With PBEsol on r2SCAN geometries, we obtain for Pt interstitial in a-HfO<sub>2</sub> (q = +3, E<sub>F</sub> = E<sub>g</sub>/2 above the VBM, average of the lowest-energy sites of all cells) (remark: not checked against measurements; a learned potential made the glass) a solution energy with bulk platinum as the reference state of 4.44 eV and a solution energy with a gas-phase Pt atom as reference of -1.97 eV.
Calculations on an ordered monolayer of the thiol C11H25NS (R-SH → RS* + ½ H2, R = 11-aminoundecyl) on adsorbate-free W(110) surface (4.04 × 10¹⁴ molecules/cm², 2 per cell) with rev-vdW-DF2 (remark: this kind of calculation missed its lab check; such changes were mostly too negative) yield a work-function modification Δϕ due to the coating of -2.53 eV.
With HSE06 on r2SCAN geometries, we obtain for a Zn atom (bonded to 3 O; to 4 O without the defect; 2.67 Å from the defect) at an O vacancy holding one H (charge +1; as H on metal; the missing O was bonded to 4 Zn; nearest metals Zn at 1.9 Å, Zn at 2.0 Å, Zn at 2.1 Å, Zn at 2.7 Å and Zn at 3.4 Å) in amorphous ternary oxide containing indium and zinc in a mole ratio of 1 to 3 (remark: such values missed their lab check; a learned potential made the glass; the sign means little, as η is near 1) a ⁶⁷Zn quadrupole coupling constant (C_Q) of -53.8 MHz.
With r2SCAN+rVV10, we obtain for the band of the antisymmetric stretch of H bonded to Mo and Si (mixed with the symmetric stretch of H bonded to Mo and Si; 2 modes per cell) at the reacting site after the step SiH4 → SiH3* + H* on bare molybdenum (110) substrate (in-plane cell area of 1.1 nm²) (remark: such values missed their lab check in r2SCAN+rVV10; the product may have lower forms) an intensity-weighted mean harmonic frequency of 1042 cm^-1 and a harmonic frequency with H replaced by D of 748 cm^-1.
Calculations on fluorine on the oxygen site next to fluorine on the oxygen site in cubic yttria (No. 206) (charge +1, spin 1/2, about C1 symmetry, nucleus: Y with 4 O at 2.19 to 2.30 Å and 2 F at 2.32 to 2.42 Å, with the most spin) with PBEsol on HSE06 geometries (remark: this charge is never the stable one) yield a Voronoi spin population of the atom of 0.133 electrons.
With PBEsol, we obtain for the band of the O-H stretch of weakly hydrogen-bonded OH bonded to In and Si (one mode per cell) at the reacting site before the step In-O-H* + HfCl4 → In-O-HfCl3* + HCl (earlier: InMe3 binds at O-H and loses Me as CH4, then H2O replaces the grafted group's Me with OH, releasing CH4 (twice)) on α-cristobalite SiO<sub>2</sub>(101) slab bearing 4.9 single silanols (≡Si-OH) per square nanometer of surface (in-plane cell area of 1.6 nm²) (remark: not checked against measurements) a per-cell infrared absorption intensity for light polarized normal to the surface of 150 km/mol.
With r2SCAN on HSE06 geometries, we obtain for yttrium on the hafnium site next to titanium on the hafnium site in ordered Hf<sub>0.5</sub>Zr<sub>0.5</sub>O<sub>2</sub> (No. 7) (polar orthorhombic phase, Hf and Zr in alternate (001) planes, charge 0, spin 1/2, about C1 symmetry, nucleus: O with 1 Ti at 1.87 Å, 1 Zr at 2.25 Å and 1 Y at 2.55 Å, 2.26 Å from the atom with the most spin) (remark: a lower, rearranged state exists; in a test radical the isotropic part was over 25% off the all-electron value) an isotropic ¹⁷O hyperfine constant A<sub>iso</sub> of -60.9 MHz and a ¹⁷O anisotropic HFCC A<sub>aniso</sub> (A∥ = A<sub>iso</sub> + 2A_aniso) of -56.9 MHz.
Calculations on N on O's site next to Y on Ge's site in alpha-quartz GeO2 (P3121) (charge 0, spin 1, about C1 symmetry, nucleus: O with 1 Ge at 1.71 Å and 1 Y at 2.09 Å, 2.82 Å from the atom with the most spin) with PBEsol on HSE06 geometries yield an isotropic ¹⁷O hyperfine constant A<sub>iso</sub> of -7.32 MHz, a ¹⁷O anisotropic HFCC A<sub>aniso</sub> (A∥ = A<sub>iso</sub> + 2A_aniso) of -4.69 MHz, a nuclear quadrupole coupling constant of ¹⁷O of -5.49 MHz and a Voronoi spin population of the atom of 0.060 electrons.